[PBEsol] Y₂MnFeO₆ in P6̄m2, under 4 GPa pressure (remark: not the ground state): net magnetic moment μ = 0.80 Bohr magnetons per atom
[PBE] VTaSe4 in P-6m2: net magnetic moment μ = 0.16 Bohr magnetons per atom
[PBE] Mn₃Ti₂Si₃ in Ima2: net magnetic moment μ = 0.18 Bohr magnetons per atom
[mBJ] NiO in R-3m: net magnetic moment μ = 0.00 Bohr magnetons per atom
[PBEsol] ErYHgCd in F4̄3m: net magnetic moment μ = 0.62 Bohr magnetons per atom
[PBEsol] antiperovskite MnFe₃N, -1% axial strain in the [110] direction: net magnetic moment μ = 1.91 Bohr magnetons per atom
[PBEsol] HfZr₂VN₄ in Pmm2: net magnetic moment μ = 0.13 Bohr magnetons per atom
[r²SCAN] ZrCrN₂ in P4/mmm, +2.25% isotropic strain within the (001) plane: net magnetic moment μ = 0.81 Bohr magnetons per atom
[PBEsol] FePt₂Ni in Pmmm, -2.4% axial strain in the [001] direction: net magnetic moment μ = 0.99 Bohr magnetons per atom
[LDA] La₃FeAl₂O₉ in Cmmm, +1.5% isotropic strain within the (001) plane: net magnetic moment μ = 0.27 Bohr magnetons per atom
[PBEsol] RuCoNi₃Al₅ in Amm2: net magnetic moment μ = 0.07 Bohr magnetons per atom
[PBE] Co in Fm-3m: net magnetic moment μ = 1.62 Bohr magnetons per atom; vs measured: saturation moment per atom 1.7 μB (close-packed cubic)
[RPBE] Mo₃FeN₄ in P2/m, -3% axial strain in the [010] direction: net magnetic moment μ = 0.39 Bohr magnetons per atom
[PBE] CoAg in P63/mmc, on the lattice of CoPd: net magnetic moment μ = 0.81 Bohr magnetons per atom
[PBE] Fe5CoSe6 in P-3m1, +1.5% uniaxial strain along [11-20]: net magnetic moment μ = 1.07 Bohr magnetons per atom
[optB88-vdW] VWS₂Se₂ in P6̄m2: net magnetic moment μ = 0.12 Bohr magnetons per atom
[PBE] FeIr₆Pd in P4/mmm: net magnetic moment μ = 0.31 Bohr magnetons per atom
[r²SCAN] Li2MnP2O7 in C2/c: net magnetic moment μ = 0.00 Bohr magnetons per atom
[PBE] RuCo in R3̄m (remark: not the ground state): net magnetic moment μ = 0.56 Bohr magnetons per atom
[rSCAN] CoFe in Cmmm, +2.25% uniaxial deformation along [001], cell otherwise fixed: net magnetic moment μ = 2.31 Bohr magnetons per atom; vs measured: unstrained CoFe (CuZn type, Pm-3m): saturation moment per atom 2.35 μB (0 K, ordered state)
[PBE] MnRhIn₂ in Fm3̄m, under 3 GPa pressure: net magnetic moment μ = 0.95 Bohr magnetons per atom
[r²SCAN] La₄Al₃FeO₁₂ in Im3̄m, -1.2% isotropic strain within the (001) plane: net magnetic moment μ = 0.05 Bohr magnetons per atom
[HSEsol] ordered TiCl₁.₅I₁.₅ in Pm: net magnetic moment μ = 0.00 Bohr magnetons per atom
[r²SCANh] NiI₂ in C2/m, -2.4% axial strain in the [100] direction: net magnetic moment μ = 0.00 Bohr magnetons per atom